According to DFT-LDA, wurtzite GaN with B on 16.7% of the cation sites ((0001) film at +3% biaxial strain, one quasi-random Ga40B8N48 cell, uniform polarization reversal through the layered hexagonal structure) (remark: not checked against measurements) has a ferroelectric switching energy barrier of 380.0 meV per formula unit and an end-point energy difference of the switching path (final minus initial) at fixed dopant arrangement of 4.2 meV per formula unit.

At the r2SCAN meta-GGA level, polar orthorhombic (Pca21) HfO2 with Y on 12.5% of the cation sites and compensating vacancies on 3.12% of the O sites, with the dopants filling adjacent cation planes in turn, normal to the polar phase's a axis (stress-free, Hf28Y4O62 cell, uniform polarization reversal with the polar and spacer layers swapping roles) (remark: not checked against measurements) shows a ferroelectric switching energy barrier of 62.5 meV per formula unit, an end-point energy difference of the switching path (final minus initial) at fixed dopant arrangement of 36.8 meV per formula unit and a spontaneous polarization P_s (half the switched charge along c) of 43.1 μC cm⁻².

According to r2SCAN+rVV10, wurtzite GaN with La on 8.33% of the cation sites ((0001) film at -3% biaxial strain, one quasi-random Ga44La4N48 cell, uniform polarization reversal through the layered hexagonal structure) (remark: not checked against measurements) has a ferroelectric switching energy barrier of 560.3 meV per formula unit, an end-point energy difference of the switching path (final minus initial) at fixed dopant arrangement of 0.5 meV per formula unit and a spontaneous polarization P_s (half the switched charge along c) of 139.8 μC cm⁻².

At the r2SCAN+rVV10 level, wurtzite Al0.83Sc0.17N with compensating vacancies on 4.17% of the cation sites and compensating vacancies on 4.17% of the N sites (stress-free, one quasi-random Al38Sc8N46 cell, lowest unconstrained path found for polarization reversal in 48 formula units) (remark: not checked against measurements) shows a ferroelectric switching energy barrier of 49.9 meV per formula unit.

According to HSE06 on r2SCAN+rVV10 geometries, O-substituted wurtzite Al0.67Sc0.33N (anion-site fraction 6.25%) with compensating cation vacancies (cation-site fraction 2.08%) (no applied stress, one quasirandom Al31Sc16N45O3 supercell, lowest-energy route found for polarity inversion of 48 f.u., path unconstrained) (remark: not checked against measurements) has a ferroelectric switching energy barrier of 60.3 meV per formula unit.

At the r2SCAN+rVV10 level, wurtzite Zn0.67Mg0.33O with uncompensated vacancies on 6.25% of the O sites (stress-free, one quasi-random Zn32Mg16O45 cell, lowest unconstrained path found for polarization reversal in 48 formula units) (remark: not checked against measurements) shows a ferroelectric switching energy barrier of 58.3 meV per formula unit.

At the r2SCAN meta-GGA level, ZrO2 in the polar orthorhombic Pca2_1 phase ((001)-oriented layer strained biaxially by -3%, whole-crystal polarization flip where former spacer layers turn polar and former polar layers turn into spacers) (remark: not checked against measurements) shows a ferroelectric switching energy barrier of 48.1 meV per formula unit and a spontaneous polarization P_s (half the switched charge along c) of 62.9 μC cm⁻².

At the HSE06 on r2SCAN+rVV10 geometries level, polar orthorhombic (Pca21) Hf0.5Zr0.5O2 with La on 12.5% of the cation sites and Ta on 12.5% of the cation sites (stress-free, one quasi-random Hf12Zr12La4Ta4O64 cell, uniform polarization reversal with oxygen crossing the cation planes, through Pbcm) (remark: not checked against measurements; the polar phase is strongly distorted) shows a ferroelectric switching energy barrier of 162.7 meV per formula unit.

According to HSE06 on r2SCAN+rVV10 geometries, wurtzite GaN alloyed with Zn and Nb at 33.3% and 16.7% of the cation sites, respectively (stress-free, single Ga24Zn16Nb8N48 special quasirandom structure, collective polarization reversal through the hexagonal-BN-like intermediate) (remark: not checked against measurements) has a ferroelectric switching energy barrier of 215.5 meV per formula unit.

At the r2SCAN meta-GGA level, wurtzite Ga0.75Sc0.25N with 8.33% Y on the cation sublattice (stress-free, single Ga32Sc12Y4N48 special quasirandom structure, collective polarization reversal through the hexagonal-BN-like intermediate) (remark: not checked against measurements) shows a ferroelectric switching energy barrier of 229.7 meV per formula unit and an end-point energy difference of the switching path (final minus initial) at fixed dopant arrangement of 8.7 meV per formula unit.

At the DFT (PBEsol) level, polar orthorhombic (Pca21) HfO2 with Si on 6.25% of the cation sites ((001) film at -1% biaxial strain, one quasi-random Hf30Si2O64 cell, lowest unconstrained path found for polarization reversal in 32 formula units) (remark: not checked against measurements; the path passes a structure below both polar states) shows a ferroelectric switching energy barrier of 15.8 meV per formula unit.

At the r2SCAN meta-GGA level, polar orthorhombic (Pca21) ZrO2 with Gd on 6.25% of the cation sites and Ta on 6.25% of the cation sites (stress-free, one quasi-random Zr28Gd2Ta2O64 cell, uniform polarization reversal with the polar and spacer layers swapping roles) (remark: not checked against measurements) shows a ferroelectric switching energy barrier of 32.1 meV per formula unit, an end-point energy difference of the switching path (final minus initial) at fixed dopant arrangement of -2.4 meV per formula unit and a spontaneous polarization P_s (half the switched charge along c) of 51.0 μC cm⁻².